- cubic Ba2BiSbO6, +2.4% biaxial strain in the (001) plane: r²SCAN D_calc 7.117 g cm⁻³, average nearest-neighbor distance ⟨dNN⟩ 2.242 Å, minimum first-shell distance around O 1.977 Å, largest O–ligand distance in the first coordination shell 2.028 Å, perpendicular strain ε⊥ along the (001) normal -1.196 %
- GaAlN2 in P3m1, P3m1 order with 25% unlike pairs: PET-OMAD-S (machine-learned potential) ΔEf -1.05 eV per atom
- H2CdO2 in Cm, +1% uniaxial strain along [100]: PBEsol (remark: doubtful) largest O–ligand distance in the first coordination shell 1.016 Å
- InGaAl2O6 in Cm, +4.5% biaxial strain in the (010) plane: MACE-MPA-0 (machine-learned potential) E_strain 41.13 meV/atom, mean in-plane stress σ∥ (positive = tensile) 12.16 GPa
- Hf2SSe3, ultrathin sheet: PBE+SOC electron affinity (EA) 5.02 eV
- half-Heusler TiNiGe in F-43m: rSCAN Poisson's ratio (Hill) 0.255, longitudinal wave velocity of the polycrystalline aggregate 6.539 km s⁻¹, vt (polycrystal) 3.748 km s⁻¹, Debye temperature from elastic constants 505.7 K
- Hf2ZrSnSe8 in P2/m: vdW-DF-C09 N(E) within ~0.4 eV of EF 0.155 states/eV per atom
- TaNb3O8 in Cmmm, +1% uniaxial strain along [001], other dimensions held: r²SCAN N(E) within ~0.4 eV of EF 0.330 states/eV per atom, E_strain 1.176 meV/atom, uniaxial stress (+ tensile, − compressive) 3.278 GPa
- Ge5S4Se in I4/mmm: revTPSS theoretical electronic band gap 0.00 eV
- CdZnS2 in P3m1: PBEsol atomic volume 22.0 Å3/atom
- Hf4AgCu in C2/m, -2% uniaxial strain along [001]: PBEsol lattice parameter a 11.88 Å, b 3.168 Å, lattice parameter c 6.224 Å, D_calc 13.00 g cm⁻³, average nearest-neighbor distance ⟨dNN⟩ 2.867 Å, minimum first-shell distance around Cu 2.849 Å
- HgZnS2 in P3m1, +1% biaxial strain in the (10-10) plane: GW (G₀W₀@PBE) theoretical min. direct gap 0.993 eV
- MgCdZn4O6 in P3m1: mBJ average electron effective mass 0.49 m_e
- La4BiSb in Cmcm: SevenNet-l3i5 (machine-learned potential) G_Hill 15.12 GPa, VRH-averaged elastic modulus E 41.27 GPa, frequency of the highest optical mode at Γ in the computed cell 110.8 cm^-1, ΔE relative to the I4mm configuration 3.874 meV/atom
- B2 CoFe in Pm-3m: r²SCAN net magnetic moment μ 2.40 μB per atom; vs expt.: saturation moment per atom 2.35 μB (CuZn type, 0 K, ordered state)
- dihafnium nitride in P42/mnm: optB88-vdW theoretical electronic band gap 0.00 eV